Computed values

Co substituting for Mo at the coincidence interface of tetragonal MoSi2(110) with Ti-terminated TiN(111), one solute atom per 0.71 nm², matched at 4:9 surface cells, rotated by 0.1°, TiN strained by 0.9% and 0.6% by r²SCAN (remark: not checked against measurements; an idealized interface, with no sites tried inside the TiN; the conductor would break within itself first) -> E$_{seg}$^surf for solute left on TiN after separation (reference: substitutional site in bulk MoSi$_2$, negative if bound) 0.34 eV
Mo_Si substitutional defect at the coincidence-site interface of tetragonal-phase MoSi$_2$(110) and Ta-terminated WC-structured TaN(0001), one antisite atom per 0.71 nm², matched at 4:9 surface cells, rotated by 0.1°, TaN strained by 2.8% and 2.5% by r²SCAN (remark: not checked against measurements; an idealized interface, with no sites tried inside the TaN; the host has moments that may be an artifact; the conductor would break within itself first) -> free-surface segregation energy from a substitutional site in bulk MoSi2 (negative if bound) (antisite atom on the TaN fracture surface) -1.82 eV